Computed values

We ran HISS on a substitutional nitrogen impurity (N_O) in amorphous In-Ga-Zn-O of composition In:Ga:Zn = 4:1:1 (at an O site originally bonded to Zn at 2.02 Å, In at 2.16 Å, In at 2.16 Å, In at 2.39 Å, Fermi level at the conduction band minimum, against ½N2 and ½O2) (remark: a learned potential made the glass; not checked against measurements, and a related check on crystals missed; one site in one model) and found that its energy required to form the defect in charge state +1 is 6.08 eV and its energy required to form the defect in charge state -1 is 3.89 eV.

We ran optB88-vdW//rev-vdW-DF2 on adsorbed SiCH3 on CoSi(100) (mixed Co/Si termination, O precoverage 7.7 nm⁻²) (surface cell area 1.17 nm²) (remark: the same calculation in rev-vdW-DF2 missed its lab check on clean surfaces; the surface itself rearranges; the layer rearranges into a lower form than its reference) and found that its formation energy taking CH$_4$(g), SiH$_4$(g) and H$_2$(g) as reference states is -0.52 eV and its change in adsorption energy relative to the clean surface (positive = weaker binding) is -0.33 eV.